First-principles data

Q: What does isotropic Eliashberg theory in r2SCAN give for Li5RhN4 (P4/m) (spin-orbit: if heavy)?
A: The superconducting critical temperature Tc (isotropic Migdal–Eliashberg, r2SCAN, with any spin–orbit coupling correction) is 2.6 K.

Task: estimate the r2SCAN+rVV10 result for Ga2Sb2Te5 (P-3m1).
Answer: net magnetic moment μ 0.0 μ_B/atom

Task: estimate the r²SCAN result for trigonal V4S7 (P-3).
Answer: D_calc 3.63 g/cm³, E_hull (compound itself excluded from the hull) 25 meV per atom and E_coh 4.69 eV per atom

Q: What does HSE06 give for trigonal CuGe3SbSe5 (P3m1)?
A: The E_form is -0.2 eV per atom.

Q: What does r²SCAN give for orthorhombic sodium zinc antimonide (NaZnSb) (Pnma)?
A: The net magnetic moment μ is 0.0 μ_B/atom.

Q: What does r²SCAN give for ThGe (Cmcm)?
A: The D_calc is 9.70 g/cm³, the E_coh is 5.71 eV per atom and the D(EF) is 0.395 per eV per atom.
In the lab, ThGe (NaCl type, Fm-3m) shows a density of 9.15 g/cm³ (pycnometry).

Task: estimate the HSE06 result for LiHoS2 (R-3m) (remark: 4f levels left out).
Answer: computed minimum direct band gap 3.97 eV

Q: What does r2SCAN+rVV10 give for Cd2SbAs (Pca21)?
A: The D_calc is 6.71 g/cm³ and the E_hull (compound itself excluded from the hull) is 2 meV per atom.